| crystal | system | functional | remark | result |
|---|---|---|---|---|
| anatase TiO<sub>2</sub>(001) after O-to-F exchange of 10.9 O atoms/nm² (2 F per O removed), starting from the clean surface | reaction O(surface) + 2 HF(g) → 2 F(surface) + H2O(g), simulation cell with a 1.28 nm² cross-section parallel to the surface | HSE06//r2SCAN+rVV10 | not checked against measurements; a rebuilt layer, which a real surface needn't reach; the starting surface has a lower form | mean energy of reaction for building up this coverage from zero -1.33 eV; average reaction energy from 7.0 per nm² to this coverage -0.64 eV |
| hydroxylated m-ZrO<sub>2</sub>(001) (7.5 bridging OH nm⁻²) after exchange of 0.9 OH nm⁻² for F | reaction OH(surface) + HF(g) → F(surface) + H2O(g), simulation cell with a 1.07 nm² cross-section parallel to the surface | RPBE//r2SCAN+rVV10 | not checked against measurements | mean energy of reaction for building up this coverage from zero -0.59 eV |
| GaN(0001) surface precovered with 3/4 ML NH<sub>2</sub> and 1/4 ML NH<sub>3</sub> atop Ga, with 5.7 HF per nm² then adsorbed | reaction HF(g) → HF(surface, split or whole), simulation cell with a 1.05 nm² cross-section parallel to the surface | RPBE//r2SCAN+rVV10 | not checked against measurements; the polar slab has an unscreened field | mean energy of reaction for building up this coverage from zero -1.25 eV; average reaction energy from 3.8 per nm² to this coverage -1.03 eV |
| SrTiO<sub>3</sub>(001) (tetragonal, SrO-terminated), starting from the bare surface, with 5.0 O per square nanometre exchanged for 2 Br apiece | reaction O(surface) + Br2(g) → 2 Br(surface) + 1/2 O2(g), simulation cell with a 1.21 nm² cross-section parallel to the surface | RPBE//r2SCAN+rVV10 | not checked against measurements; a rebuilt layer, which a real surface needn't reach | mean energy of reaction for building up this coverage from zero -0.69 eV |
| clean (111) surface of cubic bixbyite In<sub>2</sub>O<sub>3</sub> following hydrogen adsorption to a coverage of 20.3 atoms/nm² | reaction 1/2 H2(g) → H(surface), simulation cell with a 1.78 nm² cross-section parallel to the surface | HSE06//r2SCAN+rVV10 | not checked against measurements; a rebuilt layer, which a real surface needn't reach; electrons probably enter the slab's conduction band, so it's sensitive to the cell and method | average reaction energy from 13.5 per nm² to this coverage 0.24 eV |
| Ge(100)-(2×1), with one OH and one H on each dimer, and every OH on the same side of the row, after replacing 3.1 OH per nm² by Cl | reaction OH(surface) + HCl(g) → Cl(surface) + H2O(g), 1.28 nm² cell | (RPA+rSE)@PBEsol//r2SCAN+rVV10 | r2SCAN+rVV10 missed its lab check on metals | mean energy of reaction for building up this coverage from zero -0.51 eV |
| Cl-covered Rh(100) at a coverage of 10.5 Cl atoms/nm², starting from the clean surface | reaction Cl(g) → Cl(surface), simulation cell with a 1.15 nm² cross-section parallel to the surface | RPBE//r2SCAN+rVV10 | r2SCAN+rVV10 missed its lab check; r2SCAN+rVV10's magnetism here may be an artefact | mean energy of reaction for building up this coverage from zero -2.43 eV |
| previously adsorbate-free noncrystalline Al<sub>2</sub>O<sub>3</sub> surface in which 9.9 oxygen atoms per nm² have been exchanged for sulfur | reaction O(surface) + 1/2 S2(g) → S(surface) + 1/2 O2(g), simulation cell with a 1.11 nm² cross-section parallel to the surface | RPBE//r2SCAN+rVV10 | not checked against measurements; a rebuilt layer, which a real surface needn't reach; one patch of a glass that a learned potential made; the slab may be too thin | mean energy of reaction for building up this coverage from zero 2.17 eV |
| initially bare Nb(110), after adsorbing 1.1 S per nm² | reaction S(g) → S(surface), 0.92 nm² cell | r2SCAN+rVV10 | this method missed its lab check | mean energy of reaction for building up this coverage from zero -6.85 eV |
| initially bare Pd(111), after adsorbing 15.3 Br per nm² | reaction Br(g) → Br(surface), 0.79 nm² cell | RPBE//r2SCAN+rVV10 | r2SCAN+rVV10 missed its lab check; a rebuilt layer, which a real surface needn't reach; its electronic state is in doubt; r2SCAN+rVV10's magnetism here may be an artefact | mean energy of reaction for building up this coverage from zero -1.68 eV |
| O-covered Ag(111) at a coverage of 20.8 O atoms/nm², starting from the clean surface | reaction 1/2 O2(g) → O(surface), simulation cell with a 0.86 nm² cross-section parallel to the surface | r2SCAN+rVV10 | this method missed its lab check; a rebuilt layer, which a real surface needn't reach; the slab may be too thin | mean energy of reaction for building up this coverage from zero -0.49 eV; average reaction energy from 13.9 per nm² to this coverage -0.37 eV |
| F-covered HfN(100) at a coverage of 29.4 F atoms/nm², starting from the clean surface | reaction F(g) → F(surface), simulation cell with a 0.81 nm² cross-section parallel to the surface | r2SCAN+rVV10 | not checked against measurements; a rebuilt layer, which a real surface needn't reach; the slab may be too thin | mean energy of reaction for building up this coverage from zero -5.41 eV |
| Cl-covered ZrN(100) at a coverage of 1.2 Cl atoms/nm², starting from the clean surface | reaction 1/2 Cl2(g) → Cl(surface), simulation cell with a 0.84 nm² cross-section parallel to the surface | RPBE//r2SCAN+rVV10 | not checked against measurements | mean energy of reaction for building up this coverage from zero -2.94 eV |
| Br-covered Mo(100) at a coverage of 2.5 Br atoms/nm², starting from the clean surface | reaction 1/2 Br2(g) → Br(surface), simulation cell with a 0.79 nm² cross-section parallel to the surface | RPBE//r2SCAN+rVV10 | r2SCAN+rVV10 missed its lab check; r2SCAN+rVV10's magnetism here may be an artefact | mean energy of reaction for building up this coverage from zero -2.55 eV; average reaction energy from 1.3 per nm² to this coverage -2.58 eV |
| rutile GeO<sub>2</sub> with 8.4 substitutions per nm² (2 F for one O) on its originally clean (110) facet | reaction O(surface) + 2 HF(g) → 2 F(surface) + H2O(g), simulation cell with a 1.07 nm² cross-section parallel to the surface | rev-vdW-DF2//r2SCAN+rVV10 | not checked against measurements; sensitive to the slab's thickness | mean energy of reaction for building up this coverage from zero -0.79 eV; average reaction energy from 5.6 per nm² to this coverage -0.47 eV |
| reconstructed clean β-Si<sub>3</sub>N<sub>4</sub>(0001) surface after adsorption of 0.7 HF molecules per nm² | reaction HF(g) → HF(surface, split or whole), simulation cell with a 1.50 nm² cross-section parallel to the surface | RPA@PBEsol//r2SCAN+rVV10 | not checked against measurements; its edge-sharing tetrahedra may be unusually reactive | mean energy of reaction for building up this coverage from zero -4.12 eV |
| α-quartz SiO<sub>2</sub>(0001) with 9.7 F per nm², after replacing 2.8 O per nm² by 2 F each | reaction O(surface) + F2(g) → 2 F(surface) + 1/2 O2(g), simulation cell with a 1.44 nm² cross-section parallel to the surface | rev-vdW-DF2//r2SCAN+rVV10 | not checked against measurements | mean energy of reaction for building up this coverage from zero -3.71 eV |
| initially bare AlN(10-10), after adsorbing 2.2 Cl per nm² | reaction HCl(g) → Cl(surface) + 1/2 H2(g), 0.93 nm² cell | r2SCAN+rVV10 | not checked against measurements | mean energy of reaction for building up this coverage from zero -1.14 eV |
| initially bare GaAs(110), after adsorbing 2.2 HBr per nm² | reaction HBr(g) → HBr(surface, split or whole), 1.35 nm² cell | rev-vdW-DF2//r2SCAN+rVV10 | r2SCAN+rVV10 missed its lab check on metals | mean energy of reaction for building up this coverage from zero -1.34 eV; average reaction energy from 0.7 per nm² to this coverage -1.38 eV |
| initially bare Si(111), with adatoms and rest atoms (2×2), after adsorbing 15.6 Cl per nm² | reaction Cl(g) → Cl(surface), 1.53 nm² cell | RPBE//r2SCAN+rVV10 | r2SCAN+rVV10 missed its lab check on metals; a rebuilt layer, which a real surface needn't reach | mean energy of reaction for building up this coverage from zero -2.88 eV |
| O-covered Ir(111) at a coverage of 7.9 O atoms/nm², starting from the clean surface | reaction H2O(g) → O(surface) + H2(g), simulation cell with a 0.76 nm² cross-section parallel to the surface | RPBE//r2SCAN+rVV10 | r2SCAN+rVV10 missed its lab check | mean energy of reaction for building up this coverage from zero 1.15 eV |
| initially bare m-WO<sub>3</sub>(001) after adsorption of 1.8 HF/nm² | reaction HF(g) → HF(surface, split or whole), simulation cell with a 1.08 nm² cross-section parallel to the surface | HSE06//r2SCAN+rVV10 | not checked against measurements | mean energy of reaction for building up this coverage from zero -0.62 eV; average reaction energy from 0.9 per nm² to this coverage -0.76 eV |
| initially bare W(110), after adsorbing 14.2 S per nm² | reaction H2S(g) → S(surface) + H2(g), 0.85 nm² cell | RPBE//r2SCAN+rVV10 | r2SCAN+rVV10 missed its lab check; a rebuilt layer, which a real surface needn't reach | mean energy of reaction for building up this coverage from zero -1.28 eV |
| 4H-SiC(0001) with a full H monolayer on the surface Si atoms, after 12.2 nm⁻² of the H have been replaced by I | reaction H(surface) + HI(g) → I(surface) + H2(g), simulation cell with a 0.98 nm² cross-section parallel to the surface | (RPA+rSE)@PBEsol//r2SCAN+rVV10 | r2SCAN+rVV10 missed its lab check on metals; a rebuilt layer, which a real surface needn't reach; on the hexagonally stacked one of this polytype's two terraces | mean energy of reaction for building up this coverage from zero 0.65 eV |